tetragonal Al<sub>5</sub>Ga<sub>4</sub>Sb<sub>9</sub> [I-4m2], (211) face / r2SCAN+rVV10 (remark: may be polar) / γ<sub>surf</sub> 0.88 J/m2
monoclinic Si<sub>39</sub>C<sub>41</sub> [C2] / r2SCANh / ΔH<sub>f</sub> -0.27 eV atom⁻¹
hexagonal Mo<sub>3</sub>Al<sub>2</sub>N<sub>6</sub> [P6<sub>3</sub>22], (11-20) face / r2SCAN meta-GGA / vacuum work function 3.69 eV
Ca2LaGa3ZrSi2O14 [C2] / HSE06 hybrid DFT (remark: without LO-TO splitting) / highest Γ-point phonon frequency 989 cm⁻¹
ZrTc2 [P63/mmc], (0001) surface / learned potential, on a structure that it relaxed and DFT didn't / MLIP adsorption energy of N (MLIP-relaxed structure, no DFT relaxation) -1.30 eV / MLIP adsorption energy of O (MLIP-relaxed structure, no DFT relaxation) -1.88 eV / MLIP-predicted adsorption energy difference (N minus O) at the MLIP-optimized geometry without DFT reoptimization 0.58 eV
Sc2Tc3Ge [P63/mmc] / r2SCAN meta-GGA / net spin moment 0.00 μB/atom
rhombohedral Bi<sub>7</sub>SbSi<sub>6</sub>O<sub>24</sub> [R3] / HSE06 hybrid DFT / ΔH<sub>f</sub> -2.04 eV atom⁻¹
trigonal SnLa<sub>2</sub>O [P3<sub>1</sub>21] / r2SCAN meta-GGA / shear modulus 20 GPa / Young's modulus (Y) 54 GPa
trigonal PaLi<sub>2</sub>Br<sub>6</sub> [P-31m] / r2SCAN+rVV10 / volume per atom 28.0 Å³/atom
orthorhombic BiPbBaSbO<sub>6</sub> [Pmn2<sub>1</sub>] / r2SCAN meta-GGA / ΔH<sub>f</sub> -1.79 eV atom⁻¹
rhombohedral bismuth monotelluride [R-3m], (0001) face / r2SCAN meta-GGA / γ<sub>surf</sub> 0.04 J/m2
orthorhombic SnWTi<sub>7</sub>O [C222<sub>1</sub>], (010) face / r2SCAN meta-GGA / vacuum work function 4.13 eV